DFT results

Cr2C [Pnnm, #58] by DFT-PBEsol => mean atomic volume 9.5 Å³/atom
VZrO4 [P2/c, #13], (101) slab, against: CdTe by HSE06, as a correction to r2SCAN+rVV10 => HSE06 depth of the valence band maximum below the vacuum level 5.56 eV, EA (HSE06) 3.21 eV